crystal & space group & system & theory & remark & result \\
\hline
ZrIrRhIn intermetallic & I$\bar{4}$m2 & neutral rhodium-on-zirconium antisite (Rh$_{Zr}$), supercell of 32 atoms & HSE06 & - & density of states within about 0.4 eV of the Fermi level 0.254 states/eV per atom \\
MgPd2Zn & I4/mmm & neutral Mg-on-Zn antisite, 32-atom cell & r²SCAN+SOC & - & density of states within about 0.4 eV of the Fermi level 0.255 states/eV per atom \\
Pd$_2$Ni$_2$AgIn$_5$ intermetallic & P3m1 & neutral indium-site vacancy (V$_{In}$) (site 4 of 5), supercell of 30 atoms & BEEF-vdW & - & density of states within about 0.4 eV of the Fermi level 0.481 states/eV per atom \\
titanium silicide (Ti$_3$Si) & Cmcm & arsenic-on-silicon substitution (As$_{Si}$), 1 out of 8 & r2SCAN & doubtful: the cells may differ in a second way, such as a distortion that only some of them made, so their differences needn't come from the stated change & density of states within about 0.4 eV of the Fermi level 0.924 states/eV per atom \\
Ta$_2$MoZn intermetallic & P4/mmm & - & vdW-DF2 & - & density of states within about 0.4 eV of the Fermi level 0.505 states/eV per atom \\
TiTaNbCo$_9$ intermetallic & Amm2 & - & r2SCAN & - & density of states within about 0.4 eV of the Fermi level 0.903 states/eV per atom \\
hafnium tantalum germanide (HfTaGe) & I4/mmm & - & PBEsol & - & density of states within about 0.4 eV of the Fermi level 0.462 states/eV per atom \\
magnesium iron tin oxide (MgFeSn$_2$O$_6$) & R3 & neutral tin self-interstitial (Sn$_{i}$), supercell of 40 atoms & HSE06 & - & density of states within about 0.4 eV of the Fermi level 0.000 states/eV per atom; net spin moment of the cell 16 μB; largest spin moment on one atom 3.561 μB \\